La2MgY (P4mm), biaxial ε_∥ = +0.8%, (001) plane
functional: HSE06
min. optical phonon freq. at Γ (imag. as negative): 64.25 cm⁻¹

orthorhombic cadmium stannate, biaxial ε_∥ = +1.2%, (100) plane
functional: HSE06
min. optical phonon freq. at Γ (imag. as negative): 72.86 cm⁻¹

CuInS4Si (I-4)
functional: PBEsol
min. optical phonon freq. at Γ (imag. as negative): 83.80 cm⁻¹
⟨ε_∞⟩: 7.226
long-wavelength refractive index n_∞ averaged over polarisation directions: 2.688

tetragonal CuO2Sr, biaxial ε_∥ = +0.8%, (001) plane
functional: PET-OMAD-S (machine-learned potential)
min. optical phonon freq. at Γ (imag. as negative): 143.0 cm⁻¹

TaPt3Zn2 (P4/mmm), on the lattice of VPt3Zn2
functional: HSE06
min. optical phonon freq. at Γ (imag. as negative): 65.37 cm⁻¹

Ga2PdYZn (I-4m2)
functional: PBEsol
min. optical phonon freq. at Γ (imag. as negative): 63.53 cm⁻¹
phonon-limited basal-plane resistivity at room temperature: 25.09 uOhm cm
phonon-limited resistivity along the c axis at room temperature: 21.21 uOhm cm
electron-phonon coupling constant λ: 0.623
electron mean free path at room temperature: 5.062 nm

ZnGa2SiAs4 (I-42m), +2% biaxial strain in the (100) plane
functional: HISS
min. optical phonon freq. at Γ (imag. as negative): 89.51 cm⁻¹

θ-TaN (P-6m2), -1.5% biaxial strain in the (10-10) plane
functional: PET-MAD-S 1.6 (machine-learned potential)
min. optical phonon freq. at Γ (imag. as negative): 511.9 cm⁻¹

AlBr6Rh (C2)
functional: r2SCAN+D3(BJ)
min. optical phonon freq. at Γ (imag. as negative): 75.75 cm⁻¹

In2S2Se (Immm), in the unit cell of Sc2S2Se
functional: PBEsol
min. optical phonon freq. at Γ (imag. as negative): -58.22 cm⁻¹

GaInO6Sc2 (P-3m1), uniaxial [0001] strain of -3%, laterally clamped
functional: PBEsol
min. optical phonon freq. at Γ (imag. as negative): 72.94 cm⁻¹

Pd4SnBi (F-43m)
functional: PET-MAD-S 1.6 (machine-learned potential)
min. optical phonon freq. at Γ (imag. as negative): -91.85 cm⁻¹

Cd4S5Zn (I-4m2)
functional: HSE06
min. optical phonon freq. at Γ (imag. as negative): 45.09 cm⁻¹

CdSnO3 (Cmcm), on the lattice of SrSnO3
functional: r2SCAN
min. optical phonon freq. at Γ (imag. as negative): 19.66 cm⁻¹

BiGa2Ir4Nb4Sb (I-4)
functional: PBEsol
min. optical phonon freq. at Γ (imag. as negative): 89.03 cm⁻¹

In3AlPAs3 (Pmm2)
functional: r2SCAN
min. optical phonon freq. at Γ (imag. as negative): 49.41 cm⁻¹